Simulation summary

Task: estimate the r2SCAN meta-GGA result for interstitial H next to interstitial O in alpha-Al2O3 (space group R-3c) (charge +1, C1 symmetry, atom: the defect's O, with 1 H, 1 O and 2 Al as neighbours).
Answer: highest local vibrational mode (LVM) frequency with only this atom allowed to move 759 cm^-1, single-atom vibrational frequency along the axis of intermediate stiffness with all other atoms frozen 556 cm^-1 and single-atom vibrational frequency in the softest direction with all other atoms frozen 482 cm^-1

Q: What does r2SCAN meta-GGA give for an O_3≡Si• defect near the SiO2/Si(110) interface (model 2) (depth 3.5 Å from interface 1 into amorphous SiO2, EF at VBM(Si), relative to gas-phase H2 molecules) (remark: one site in one model; not checked against measurements)?
A: The formation energy starting from the H-saturated site, charge state q = 0 is 1.77 eV.